diamond cubic Si [No. 227], Mn in an interstitial position (Mn$_{\mathrm{i}}$) | r²SCAN with HSE06 band edges (remark: a lower state may be missing) | zero-phonon line for hole capture in charge state 0 0.76 eV | Franck-Condon shift d$_{FC}$ for capture of a hole by a center of charge 0 0.08 eV | 300 K emission peak width (FWHM) for capture of a VBM hole by the 0 charge state 0.15 eV
Al$_7$BN$_8$ [No. 8], vanadium incorporated on the Al sublattice, ordered alloy, Wyckoff position 4b, coordinated by 4 N at an average distance of 1.90 Å | DD-RSH-CAM (remark: a charge may not be stable; this method missed its lab check on levels) | 0–0 transition energy for electron capture starting from charge state +1 3.59 eV | lattice relaxation energy for electron capture by the +1 charge state 0.96 eV | mean phonon energy of the q → q − 1 electron-capture transition with q = +1 95 meV | lower limit on the Huang–Rhys factor for electron capture by a center of charge +1 10.0 | classical barrier for nonradiative electron capture in the +1 charge state 1.80 eV | PL band maximum ħω_max for radiative capture of a CBM electron in charge state +1 2.63 eV
C [Fd-3m], interstitial F | r²SCAN with HSE06 band edges (remark: a lower state may be missing; not converged with the cell's size) | zero-phonon line for hole capture in charge state -1 5.04 eV | Franck-Condon shift d$_{FC}$ for capture of a hole by a center of charge -1 0.20 eV | average phonon energy ⟨ħω⟩ for hole trapping at a defect of charge -1 136 meV | lower bound on the Huang–Rhys factor S for hole capture in charge state -1 1.5 | classical activation barrier to radiationless hole capture at a centre of charge -1 28.58 eV | 300 K emission peak width (FWHM) for capture of a VBM hole by the -1 charge state 0.39 eV
rutile SnO$_2$, vanadium incorporated on the Sn sublattice | DD-RSH-CAM (remark: this method missed its lab check on levels) | 0–0 transition energy for electron capture starting from charge state +1 2.88 eV | lattice relaxation energy for electron capture by the +1 charge state 0.98 eV | mean phonon energy of the q → q − 1 electron-capture transition with q = +1 82 meV | lower limit on the Huang–Rhys factor for electron capture by a center of charge +1 12.0 | classical barrier for nonradiative electron capture in the +1 charge state 0.91 eV | PL band maximum ħω_max for radiative capture of a CBM electron in charge state +1 1.89 eV
3C-SiC [F-43m], Fe on C's site | r²SCAN with HSE06 band edges (remark: this method missed its lab check on levels) | 0–0 transition energy for electron capture starting from charge state +2 1.16 eV | lattice relaxation energy for electron capture by the +2 charge state 0.49 eV | mean phonon energy of the q → q − 1 electron-capture transition with q = +2 59 meV | lower limit on the Huang–Rhys factor for electron capture by a center of charge +2 8.3 | classical barrier for nonradiative electron capture in the +2 charge state 0.23 eV | luminescence band width at 300 K for capture of an electron by the defect with charge +2 0.44 eV
zinc indium gallium oxide (ZnInGaO$_4$) [No. 160], Na incorporated on the Zn sublattice (Na$_{\mathrm{Zn}}$) | r²SCAN with HSE06 band edges + a polaron self-interaction correction (remark: this method missed its lab check on levels) | 0–0 transition energy for electron capture starting from charge state 0 2.15 eV | lattice relaxation energy for electron capture by the 0 charge state 0.62 eV | mean phonon energy of the q → q − 1 electron-capture transition with q = 0 55 meV | lower limit on the Huang–Rhys factor for electron capture by a center of charge 0 11.4 | classical barrier for nonradiative electron capture in the 0 charge state 0.93 eV | luminescence band width at 300 K for capture of an electron by the defect with charge 0 0.49 eV
ZrO2 [P42/nmc], interstitial Ru | HSE (remark: a lower state may be missing; this method missed its lab check on levels) | 0–0 transition energy for electron capture starting from charge state +3 3.51 eV | lattice relaxation energy for electron capture by the +3 charge state 0.93 eV | mean phonon energy of the q → q − 1 electron-capture transition with q = +3 71 meV | lower limit on the Huang–Rhys factor for electron capture by a center of charge +3 13.2 | classical barrier for nonradiative electron capture in the +3 charge state 1.79 eV | PL band maximum ħω_max for radiative capture of a CBM electron in charge state +3 2.58 eV
rhombohedral LaAlO$_3$, Ru incorporated on the Al sublattice (Ru$_{\mathrm{Al}}$) | HSE | 0–0 transition energy for electron capture starting from charge state +1 2.84 eV | lattice relaxation energy for electron capture by the +1 charge state 0.94 eV | mean phonon energy of the q → q − 1 electron-capture transition with q = +1 83 meV | lower limit on the Huang–Rhys factor for electron capture by a center of charge +1 11.3 | classical barrier for nonradiative electron capture in the +1 charge state 0.96 eV | PL band maximum ħω_max for radiative capture of a CBM electron in charge state +1 1.90 eV
ordered In$_{0.125}$Al$_{0.875}$N [No. 8], Si in an interstitial position (Si$_{\mathrm{i}}$), atomically ordered alloy | DD-RSH-CAM (remark: a lower state may be missing; not converged with the cell's size; this method missed its lab check on levels) | zero-phonon line for hole capture in charge state -1 4.00 eV | Franck-Condon shift d$_{FC}$ for capture of a hole by a center of charge -1 0.35 eV | average phonon energy ⟨ħω⟩ for hole trapping at a defect of charge -1 144 meV | classical activation barrier to radiationless hole capture at a centre of charge -1 9.57 eV | peak emission energy E$_{em}$ for hole capture at charge -1 (if radiative) 3.65 eV | 300 K emission peak width (FWHM) for capture of a VBM hole by the -1 charge state 0.53 eV
zircon-type HfSiO$_4$, As incorporated on the O sublattice (As$_{\mathrm{O}}$) | HSE (remark: not checked against measurements) | zero-phonon line for hole capture in charge state -1 4.30 eV | Franck-Condon shift d$_{FC}$ for capture of a hole by a center of charge -1 1.07 eV | average phonon energy ⟨ħω⟩ for hole trapping at a defect of charge -1 65 meV | classical activation barrier to radiationless hole capture at a centre of charge -1 2.43 eV | peak emission energy E$_{em}$ for hole capture at charge -1 (if radiative) 3.23 eV | 300 K emission peak width (FWHM) for capture of a VBM hole by the -1 charge state 0.67 eV
zinc-blende GaSb, Mo incorporated on the Ga sublattice (Mo$_{\mathrm{Ga}}$) | DD-RSH-CAM (remark: an unsure finite-size correction) | zero-phonon line for hole capture in charge state -1 0.68 eV | Franck-Condon shift d$_{FC}$ for capture of a hole by a center of charge -1 0.14 eV | average phonon energy ⟨ħω⟩ for hole trapping at a defect of charge -1 18 meV | lower bound on the Huang–Rhys factor S for hole capture in charge state -1 7.6 | classical activation barrier to radiationless hole capture at a centre of charge -1 0.52 eV | peak emission energy E$_{em}$ for hole capture at charge -1 (if radiative) 0.54 eV
α-Al2O3 [R-3c], Zr on Al's site | HSE (remark: this method missed its lab check on levels) | zero-phonon line for hole capture in charge state 0 6.12 eV | Franck-Condon shift d$_{FC}$ for capture of a hole by a center of charge 0 1.13 eV | average phonon energy ⟨ħω⟩ for hole trapping at a defect of charge 0 93 meV | lower bound on the Huang–Rhys factor S for hole capture in charge state 0 12.2 | classical activation barrier to radiationless hole capture at a centre of charge 0 5.49 eV | peak emission energy E$_{em}$ for hole capture at charge 0 (if radiative) 4.99 eV